gaseous CoH(iPr-amd)⁺, quintet, cation of: (N,N'-diisopropylacetamidinato)hydridocobalt
functional: r2SCAN-D4//ωB97X-D3(BJ)
remark: the singlet is spin-contaminated, so the true gap may differ much; a ground state's spin is unsure
electronic energy of the singlet state with respect to the quintet state: 0.28 eV